Simulation summary

crystal; symmetry; method; result
Sc2CoPdC; P4/mmm; r2SCAN; "magnitude of the Co quadrupole coupling constant 89.4 MHz; max. NQR freq. (Co) 19.2 MHz; Vzz(Pd) 4.25 ×10²¹ V/m²; Pd quadrupolar asymmetry parameter ηQ 0.00; magnitude of the Pd quadrupole coupling constant 67.8 MHz; max. NQR freq. (Pd) 20.3 MHz"
Hf3Ti2Sn3; P6_3/mcm; r2SCAN; "magnitude of the Ti quadrupole coupling constant 15.8 MHz; max. NQR freq. (Ti) 3.40 MHz; Vzz(Sn) 11.8 ×10²¹ V/m²; Sn quadrupolar asymmetry parameter ηQ 0.52"
RbIn2GaI8; P-3; r2SCAN+rVV10; "magnitude of the In quadrupole coupling constant 11.5 MHz; max. NQR freq. (In) 1.92 MHz; Vzz(Ga) -0.49 ×10²¹ V/m²; Ga quadrupolar asymmetry parameter ηQ 0.00; magnitude of the Ga quadrupole coupling constant 2.01 MHz; max. NQR freq. (Ga) 1.01 MHz"
ZnPd(NH3)4(C2O4)2·4H2O; I222; r2SCAN+rVV10; "magnitude of the Zn quadrupole coupling constant 8.93 MHz; max. NQR freq. (Zn) 2.67 MHz; Vzz(C) 3.72 ×10²¹ V/m²; C quadrupolar asymmetry parameter ηQ 0.31"
HfZr2Cu4Si4; Immm; r2SCAN; "magnitude of the Zr quadrupole coupling constant 9.17 MHz; max. NQR freq. (Zr) 2.68 MHz; Vzz(Cu) -2.09 ×10²¹ V/m²; Cu quadrupolar asymmetry parameter ηQ 0.58; magnitude of the Cu quadrupole coupling constant 11.1 MHz; max. NQR freq. (Cu) 5.86 MHz"
Y4Ru2Cu; R-3m; r2SCAN; "magnitude of the Cu quadrupole coupling constant 1.39 MHz; max. NQR freq. (Cu) 0.694 MHz"
Zn2MnTeO6; C2/c; r2SCAN+U; "magnitude of the Mn quadrupole coupling constant 34.2 MHz; max. NQR freq. (Mn) 9.77 MHz; Vzz(Te) -6.87 ×10²¹ V/m²; Te quadrupolar asymmetry parameter ηQ 0.19"
KMnCl2F; P4/mmm; r2SCAN+U; "magnitude of the Mn quadrupole coupling constant 50.0 MHz; max. NQR freq. (Mn) 15.0 MHz; Vzz(Cl) 7.73 ×10²¹ V/m²; Cl quadrupolar asymmetry parameter ηQ 0.33; magnitude of the Cl quadrupole coupling constant 15.3 MHz; max. NQR freq. (Cl) 7.78 MHz"
jarosite (KFe3(SO4)2(OH)6); -; r2SCAN+U; "magnitude of the S quadrupole coupling constant 2.88 MHz; max. NQR freq. (S) 1.44 MHz"
Ti2VPt5; Ibam; r2SCAN; "magnitude of the V quadrupole coupling constant 1.96 MHz; max. NQR freq. (V) 0.418 MHz"
SrCa2Ni2; C2/c; r2SCAN; "magnitude of the Ca quadrupole coupling constant 2.43 MHz; max. NQR freq. (Ca) 0.481 MHz; Vzz(Ni) -2.24 ×10²¹ V/m²; Ni quadrupolar asymmetry parameter ηQ 0.43; magnitude of the Ni quadrupole coupling constant 8.76 MHz; max. NQR freq. (Ni) 4.51 MHz"
Pt2CuGa3; R-3c; r2SCAN; "magnitude of the Ga quadrupole coupling constant 30.9 MHz; max. NQR freq. (Ga) 15.5 MHz"
MgIr2Al2; P4/mbm; r2SCAN; "magnitude of the Al quadrupole coupling constant 6.25 MHz; max. NQR freq. (Al) 1.72 MHz"
HfCrAl; Imma; r2SCAN; "magnitude of the Cr quadrupole coupling constant 6.02 MHz; max. NQR freq. (Cr) 3.01 MHz; Vzz(Al) 1.74 ×10²¹ V/m²; Al quadrupolar asymmetry parameter ηQ 0.42; magnitude of the Al quadrupole coupling constant 6.17 MHz; max. NQR freq. (Al) 1.79 MHz"
BaSrMgAsP; Cmc21; r2SCAN+rVV10; "magnitude of the Sr quadrupole coupling constant 47.1 MHz; max. NQR freq. (Sr) 7.78 MHz; Vzz(Mg) -0.70 ×10²¹ V/m²; Mg quadrupolar asymmetry parameter ηQ 0.69; magnitude of the Mg quadrupole coupling constant 3.39 MHz; max. NQR freq. (Mg) 0.943 MHz"
CaLaNi6Pt2B2; P6/mmm; r2SCAN; "magnitude of the La quadrupole coupling constant 133 MHz; max. NQR freq. (La) 28.6 MHz; Vzz(Ni) 2.70 ×10²¹ V/m²; Ni quadrupolar asymmetry parameter ηQ 0.95; magnitude of the Ni quadrupole coupling constant 10.6 MHz; max. NQR freq. (Ni) 6.03 MHz"
Ca2VO4Cl; Pbcm; r2SCAN; "magnitude of the Cl quadrupole coupling constant 8.80 MHz; max. NQR freq. (Cl) 4.45 MHz"
Li2PdO2; Immm; r2SCAN; "magnitude of the O quadrupole coupling constant 5.76 MHz; max. NQR freq. (O) 1.71 MHz"
GaSiAsS; P3m1; r2SCAN+rVV10; "magnitude of the S quadrupole coupling constant 12.2 MHz; max. NQR freq. (S) 6.10 MHz"
Ti4ZnAlC2; P-6m2; r2SCAN; "magnitude of the Al quadrupole coupling constant 15.8 MHz; max. NQR freq. (Al) 4.73 MHz; Vzz(C) 0.26 ×10²¹ V/m²; C quadrupolar asymmetry parameter ηQ 0.00"
CaMg2Au2Al2; R-3m; r2SCAN; "magnitude of the Mg quadrupole coupling constant 0.312 MHz; max. NQR freq. (Mg) 0.094 MHz; Vzz(Al) 4.95 ×10²¹ V/m²; Al quadrupolar asymmetry parameter ηQ 0.00; magnitude of the Al quadrupole coupling constant 17.6 MHz; max. NQR freq. (Al) 5.27 MHz"
CaCoAgGe; P4/nmm; r2SCAN; "magnitude of the Ge quadrupole coupling constant 16.2 MHz; max. NQR freq. (Ge) 2.70 MHz"
SrCaSi; P4/nmm; r2SCAN; "magnitude of the Ca quadrupole coupling constant 0.603 MHz; max. NQR freq. (Ca) 0.129 MHz; Vzz(Si) 0.125 ×10²¹ V/m²; Si quadrupolar asymmetry parameter ηQ 0.00"
ordered Mg0.5Zn0.5Pt2Ga; R-3m; r2SCAN; "magnitude of the Zn quadrupole coupling constant 3.87 MHz; max. NQR freq. (Zn) 1.16 MHz; Vzz(Ga) 1.10 ×10²¹ V/m²; Ga quadrupolar asymmetry parameter ηQ 0.00; magnitude of the Ga quadrupole coupling constant 4.56 MHz; max. NQR freq. (Ga) 2.28 MHz"